First-principles data

Calculations on C20H24CuN2O4 in P-1 with r²SCAN+rVV10 shifted to the HSE06 gap yield an onset of direct absorption at 1 per μm of 4.37 eV, a calculated onset above band gap of 0.59 eV, an onset of direct absorption at 10 per μm of 4.57 eV, a direct absorption at 589 nm of 0.00 per μm and an efficiency of an ideal solar cell 0.5 μm thick by direct absorption of 0.0 %.